Calculated properties

Formula; Symmetry; System; Method; Remark; Result
trigonal Sn3Nb3C4Ge2; P3m1; -; PET-OMAD-S (machine-learned potential); doubtful: it includes the strain energy of another functional's geometry; E_form 0.47 eV/atom
hexagonal AgAu4Sn; P-6m2; -; DFT-PBEsol; -; atomic volume 18.2 A^3/atom
cubic Mg3Y2P4; P-43m; -; mBJ; -; average electron effective mass 0.51 m₀
orthorhombic Sn7ZnO8; Pmm2; -; r2SCAN+D3(BJ); -; "unit-cell edge length a 3.814 Å; b lattice parameter 7.562 Å; cell parameter along the c axis 9.521 Å; density 6.194 g cm⁻³; mean distance to the closest neighbouring atom 2.158 Å; min. O–1NN distance 1.994 Å"
monoclinic CdZnSSe; Cm; under biaxial strain of +3% in the (010) plane; SCAN; -; directional harmonic mean hole mass ⟨1/m_h*⟩⁻¹ 0.344 m₀
Ba3SnTi2O9; P4/mmm; at 15 GPa; GLLB-SC; -; computed E_g 4.04 eV
MgSnO3; Pm-3m; -; DFT-r2SCAN; -; atomic volume 12.6 A^3/atom
InTe; -; 2D sheet, in the InSe lattice; HSE06@PBE; -; computed E_g 1.74 eV
monoclinic WMo2ReS8; Cm; uniaxial [010] strain of -4.5%; optB88-vdW; -; density of states N(E) averaged over approximately E_F ± 0.4 eV 0.203 states/eV per atom
monoclinic GeSi3O8; C2/m; uniaxial [001] strain of +2%; HSE06@PBE; -; computed direct gap E_g,dir 6.166 eV
V2O5; -; 2D sheet, uniaxial strain ε_xx = +1.2%, x ∥ shortest lattice vector; DFT-PBE; -; "unit-cell edge length a 3.629 Å; b lattice parameter 11.18 Å; mean distance to the closest neighbouring atom 1.703 Å; out-of-plane distance between the outermost atoms 4.498 Å; min. O–1NN distance 1.578 Å; d_max from O to its first coordination shell 2.002 Å"
cubic KSrZrNbO6; F-43m; -; SevenNet-l3i5 (machine-learned potential); -; E_form -2.84 eV/atom